First-principles data

RPBE against the same structure predicts that yttria [R-3c] (compare: structure) has an energy in RPBE above the lower structure in its try's report of 53 meV per atom.
RPBE against the same structure gives BaMg2Sb2 [I4/mmm] (compare: structure) an energy in RPBE above the lower structure in its try's report of 38 meV per atom.
RPBE against the same structure gives lithium orthoniobate [P2/c] (compare: structure) an energy in RPBE above the lower structure in its try's report of 4 meV per atom.
RPBE against the same structure gives Heusler LuPt2In (compare: structure) an energy in RPBE above the lower structure in its try's report of 29 meV per atom.
RPBE against the same structure predicts that B2O3 [Fdd2] (compare: structure) has an energy in RPBE above the lower structure in its try's report of -18 meV per atom.
RPBE against the same structure predicts that PtO2 [R-3m] (compare: structure) has an energy in RPBE above the lower structure in its try's report of -59 meV per atom.
RPBE against the same structure predicts that half-Heusler TiNiSi (compare: structure) has an energy in RPBE above the lower structure in its try's report of 84 meV per atom.
RPBE against the same structure predicts that Rb2KScF6 [R3] (compare: structure) has an energy in RPBE above the lower structure in its try's report of 19 meV per atom.